Simulation summary

[r²SCAN with HSE06 band edges] monoclinic hafnium dioxide, substitutional S on the O site (S_O), Wyckoff position 4e, coordinated by 3 Hf and 1 O at 2.19 Å on average, chemical potentials chosen to minimize the formation energy, μ_S = 0 eV and μ_O = -2.99 eV referenced to the elements (remark: an unsure finite-size correction; not checked against measurements): formation energy with Fermi level at valence band top (charge +6) = -6.08 eV, formation energy with Fermi level at valence band top (charge +5) = -4.83 eV, formation energy with Fermi level at valence band top (charge +4) = -4.42 eV
[DFT-PBEsol] OH-terminated α-cristobalite SiO₂(101) with 4.9 single Si-OH groups per nm², band of the rock of CH3 bonded to In (mixed with the motion of the slab's own bonds; 4 modes per cell) at the reacting site after the step O-H* + InMe3 → O-InMe2* + CH4, lateral cell size 1.6 nm² (remark: such values missed their lab check in r2SCAN+rVV10; the product may have lower forms; less sure, as it couples to atoms that were held): harmonic wavenumber (intensity-weighted mean) = 693 cm-1
[HSE06-D3(BJ)//r²SCAN+rVV10] amorphous InGaZnO₄ surface bearing 6.9 OH groups per nm², reaction O-H* + TiCl4 → O-TiCl3* + HCl (first ligand exchange), 1.16 nm² slab cell (remark: not checked against measurements; one patch of a glass that a learned potential made): reaction energy (from the separated reactants to the separated products, at the best site found) = -1.31 eV
[HSE06 ΔSCF on r²SCAN+rVV10 geometries] non-crystalline Si₃N₄ functionalized with NH₂ at 4.3 groups/nm² and NH at 4.3 groups/nm², C atom (in C6H10; bonded to 2 C, and to Si of the surface) of reacted 3-hexyne (inserted into a surface Si-N bond), coverage 0.86 × 10¹⁴ cm⁻² (remark: its lab check passed, but had no case like this; one small patch, and a learned potential made the glass; the surface is metastable, as it has a lower form; other products may be lower): core-level C 1s binding energy (from the vacuum level of the adsorbate-free surface, calibrated to one measured line) = 287.04 eV